r2SCAN+rVV10 gives trigonal GaAl2B3N6 [No. 156] (P = 4 GPa) an atomic volume of 8.0 Å^3/atom. MACE-MPA-0 (machine-learned potential) predicts that rhombohedral Ga3AlAs2Sb2 [No. 160] (under biaxial strain of +0.75% in the (0001) plane) has an atomic volume of 27.1 Å^3/atom.